Simulation summary

Formula & Space group & Case & Functional & Remark & Result \\
\hline
RbKTeO3 & P-3, No. 147 & - & HSE06 & - & computed minimum direct band gap 4.93 eV; computed band gap with SOC 4.75 eV \\
Nb5Ni4P4 & I4/m, No. 87 & (231) face & r2SCAN & on (231), next to Nb and P & energy of dissociatively adsorbed N2 with adjacent fragments, using the r²SCAN functional -0.83 eV \\
NdSbSe & Pnma, No. 62 & (011) face & r2SCAN & - & E_surf 0.69 J/m^2 \\
Zr4Ru2In5 & P2/m & - & r2SCAN & - & net magnetization 0.00 μB per atom \\